{"compound": "Ba2SrCl6", "space_group": "P-62m", "method": "DFT-HSE06", "ΔH_f [eV/atom]": -2.7}
{"compound": "InBi3Se3Te3", "space_group": "R3m", "method": "r2SCAN+D3(BJ)", "ΔH_f [eV/atom]": -0.4}
{"compound": "ordered TiPdZnIn0.5Al0.5", "space_group": "P-4m2", "method": "DFT-HSE06", "ΔH_f [eV/atom]": -0.5}
{"compound": "AsP7", "space_group": "P1", "method": "r2SCAN+D3(BJ)", "ΔH_f [eV/atom]": 0.0}
{"compound": "Mo4S7Te", "space_group": "R3m", "method": "DFT-PBEsol", "ΔH_f [eV/atom]": -0.7}
{"compound": "ScNa3P2O8", "space_group": "C2/m", "method": "DFT-PBEsol", "ΔH_f [eV/atom]": -2.6}
{"compound": "AgCaSCl", "space_group": "R-3m", "method": "rVV10", "ΔH_f [eV/atom]": -1.6}
{"compound": "RuOsBaO6", "space_group": "P312", "method": "MACE-MPA-0 (machine-learned potential)", "ΔH_f [eV/atom]": -1.7}
{"compound": "ordered SnSe0.5S1.5", "space_group": "R-3m", "method": "rVV10", "ΔH_f [eV/atom]": -0.4}
{"compound": "ZnLiNaO2", "space_group": "P3m1", "method": "DFT-PBEsol", "ΔH_f [eV/atom]": -1.6}
{"compound": "Sr3Al2As4", "space_group": "C2/m", "method": "AM05", "remark": "doubtful: it includes the strain energy of another functional's geometry", "ΔH_f [eV/atom]": -1.0}
{"compound": "Cs2H2S", "space_group": "I4/mmm", "method": "DFT-PBEsol", "ΔH_f [eV/atom]": -0.7}
{"compound": "B2AsP", "space_group": "Cm", "method": "DFT (LDA)", "ΔH_f [eV/atom]": -0.2}
{"compound": "Au2CaSiS4", "space_group": "Pmn21", "method": "DFT-r2SCAN", "ΔH_f [eV/atom]": -0.8}
{"compound": "Zn2Hg3CdSe6", "space_group": "P1", "method": "DFT-PBEsol", "ΔH_f [eV/atom]": -0.4}
{"compound": "Ag4LuLa3O4", "space_group": "I4mm", "method": "DFT-HSE06", "ΔH_f [eV/atom]": -2.0}
{"compound": "TiGeSi", "space_group": "Cmmm", "method": "DFT-PBEsol", "ΔH_f [eV/atom]": -0.4}
{"compound": "MoZrS4", "space_group": "Pmmn", "method": "DFT-PBEsol", "remark": "doubtful: it includes the strain energy of another functional's geometry", "ΔH_f [eV/atom]": -1.1}
{"compound": "InHBrI", "space_group": "R3m", "method": "DFT (LDA)", "ΔH_f [eV/atom]": -0.5}
{"compound": "WRb3S4", "space_group": "I-43m", "method": "DFT-HSE06", "ΔH_f [eV/atom]": -1.0}
{"compound": "TlLi2AsCl6", "space_group": "R-3", "method": "DFT-PBEsol", "ΔH_f [eV/atom]": -1.2}
{"compound": "ZnHf4C2P", "space_group": "P-6m2", "method": "MACE-MPA-0 (machine-learned potential)", "ΔH_f [eV/atom]": -0.9}
{"compound": "ZnNi6Ta", "space_group": "P-6m2", "method": "r2SCAN+rVV10", "ΔH_f [eV/atom]": -0.2}
{"compound": "HgMg2STe2", "space_group": "Imm2", "method": "DFT (LDA)", "ΔH_f [eV/atom]": -0.7}